* Ge(111) terminated with one F per outermost Ge atom, etch step (*Ge)3GeF + HCl(g) → (*Ge)2GeClF + *GeH (HCl breaking the Ge-Ge back bond), periodic surface cell, 1.25 nm² in area: r²SCAN+rVV10 germanium-chlorine distance in the transition-state geometry, for the bond that forms 2.31 Å, germanium-hydrogen distance in the transition-state geometry, for the bond that forms 1.83 Å, interatomic Cl-H distance in the activated complex (bond cleaved by the reaction) 1.52 Å, Ge-Ge interatomic distance at the saddle point, a bond the reaction breaks 3.00 Å, lower bound on ν‡, the imaginary frequency at the saddle point 581 1/cm
* ZrO2:Ca,Nb (6.25 and 12.5 cat%, respectively) in the monoclinic P21/c phase, zero stress, one Zr26Nb4Ca2O64 special quasirandom structure (SQS): LDA (remark: not checked against measurements) shortest pseudocubic lattice parameter 5.079 Å, intermediate pseudocubic lattice parameter 5.176 Å, largest of the three pseudocubic cell lengths 5.224 Å
* zircon-type HfSiO4, F_O–Ti_Hf center, charge 0, Cs symmetry, atom: the defect's F, with 1 Si and 1 Hf as neighbours: r²SCAN angle at the fluorine atom between its bonds to Si and Hf 167 °
* bare rutile SnO2(110), ordered monolayer of the carboxylic acid C9H18O2 (R-COOH → RCOO* + H*, R = octyl, H* on a surface anion): r²SCAN+rVV10 on rev-vdW-DF2 geometries (remark: not checked against measurements; sensitive to the slab's thickness; a small difference, which magnifies errors) differential reaction energy per molecule from 2.33 to 3.11 molecules/nm² (negative = favorable) -2.5 eV
* COH adsorbed on the Ir(100) surface: optB88-vdW//rev-vdW-DF2 (remark: the same calculation in rev-vdW-DF2 missed its lab check) formation energy taking CH4(g), H2O(g) and H2(g) as reference states 0.79 eV
* As2Se3 [No. 12], Sr_As defect, at the 4i position with 3 Se nearest neighbours, average bond length 2.47 Å, with elemental reservoirs: rev-vdW-DF2 with HSE06 band edges (remark: not checked against measurements) formation energy ΔEf with the Fermi level at the center of the bandgap -3.22 eV, energetically most favorable charge state, Fermi level halfway between VBM and CBM -1 e
* the reaction SiCl4* → SiCl3* + Cl* on Si-terminated CoSi2(111) precovered with 0.7 iPr-dad per nm², 1.49 nm² cell, iPr-dad: 1,4-diisopropyl-1,4-diazabutadiene: RPBE//rev-vdW-DF2 Ea,app (from the gas-phase reactant) 1.65 eV
* OH-terminated monoclinic ZrO2(-111) (4.5 bridging OH nm⁻²), gain peak (mostly the O-H stretch of weakly hydrogen-bonded OH bonded to Zr) in the infrared difference spectrum (after less before, reacting groups only, field normal to the surface, 20 cm-1 line width) of the step O-HfCl3* + H2O → O-HfCl2(OH)* + HCl (earlier: HfCl4 binds at O-H and loses Cl as HCl), computational cell 1.3 nm² in area: r²SCAN+rVV10 (remark: such values missed their lab check in r2SCAN+rVV10; the product may have lower forms) harm. freq. 3756 1/cm
* gas-phase dissociative ionization e⁻ + LaEt2(NH2) → LaEt(NH2) + C2H5⁺ + 2 e⁻: PBE0-D3(BJ)//ωB97X-D3(BJ) (remark: not checked against measurements) thermochemical threshold Eth(0 K) 10.63 eV
* AlH(CH3)2* → AlH(CH3)* + CH3* step on an Al-terminated θ-CuAl2(001) slab carrying 2.2 co-adsorbed hfac per nm², 1.83 nm² cell, hfac: hexafluoroacetylacetonate: harmonic transition-state theory on RPBE//rev-vdW-DF2 (remark: counts from the reactant's rearranged layer; the search may have missed a lower arrangement of the layer) log10 of the unblocked reaction probability per gas-surface encounter at 300 °C (no blocking by the layer) -7.8
* rearranged form of bare monoclinic HfO2(001), then modified (added HCl: 0.9 per nm²), recoil ejection of OH from the surface, OH with 2 O-Hf bonds to the surface given 7.646 eV of translational energy straight out along the normal, its O starting 0.94 Å under the highest atom, single run in a 1.06 nm² cell at 0 K: r²SCAN molecular dynamics upward displacement of the OH after 5.94 fs 0.54 Å, upward displacement of the OH after 12.77 fs 1.07 Å, upward displacement of the OH after 21.07 fs 1.58 Å, upward displacement of the OH after 30.07 fs 2.02 Å, upward displacement of the OH after 43.57 fs 2.55 Å, upward displacement of the OH after 57.02 fs 3.01 Å
* (111) face of bare rhodium, ordered monolayer of the amine C4H11N (R-NH2 → RNH2*, R = butyl): rev-vdW-DF2 (remark: not checked against measurements; a small difference, which magnifies errors) differential reaction energy per molecule from 4.02 to 4.60 molecules/nm² (negative = favorable) -0.7 eV, differential reaction energy per molecule from 4.60 to 5.36 molecules/nm² (negative = favorable) -0.9 eV
* CH2C(C)C(C)CH2* → CH2C(C)CC* + CH2* on Al/Ru-terminated RuAl(110): harmonic transition-state theory on optB88-vdW//rev-vdW-DF2 (remark: the same calculation in rev-vdW-DF2 missed its lab check on barriers) log10 k_fwd (s⁻¹) at 200 °C -0.7, log10 k_fwd (s⁻¹) at 300 °C 1.8, log10 k_fwd (s⁻¹) at 400 °C 3.5, log10 of the reverse rate constant in s⁻¹ at 300 °C, per site at unit coverages 4.7
* cesium interstitial in amorphous La2O3, +1 charge state, Fermi level at the middle of the gap, averaged over supercells using the most stable site in each: r²SCAN (remark: not checked against measurements; a learned potential made the glass; the glass settled further in some cells) E_sol (ref. bulk Cs) -0.48 eV, formation energy with μ_Cs set to the energy of an isolated Cs atom -1.15 eV
* aqueous HF2⁻ cleaving the Si-Si bond of SiF3-SiH2PH2 (phosphorus-doped Si, cluster model), associative pathway, 3 additional explicit waters, etchant concentration 1 mol/L: ωB97M-V/C-PCM//B3LYP-D4 (remark: this method missed its lab check) free energy of intermediate 1 (adduct) at 25 °C with respect to the separated reactants -12.9 kJ/mol, ΔG(separated reactants → TS2) for Si–F bond formation with transfer of H at 25 °C 6.8 kJ/mol, second-intermediate free energy referenced to the free reactants (adduct, 25 °C) 2.0 kJ/mol, ΔG_TS3 relative to the separated reactants, Si-Si cleavage, 25 °C 46.6 kJ/mol, free-energy change for forming the third intermediate (cleaved bond, new group at the reaction centre) from the separated reactants at 25 °C 26.7 kJ/mol, relative Gibbs energy of the post-reaction complex (25 °C, separated reactants as zero) -149.5 kJ/mol
* acid hydrolysis of the Si–N bond of SiF2-NH in the SiF2NH(SiH2NH)3 ring (silicon nitride cluster model) with H3O⁺ in aqueous solution, associative pathway, 3 additional explicit waters, etchant concentration 1 mol/L: LC-ωPBE-D3(BJ)/SMD//B3LYP-D4 (remark: this method missed its lab check; in ωB97M-V/SMD it lies below a neighboring minimum, so is no barrier from that side) Gibbs free energy of the second transition state (H transfer) relative to the separated reactants at 25 °C 14.2 kJ/mol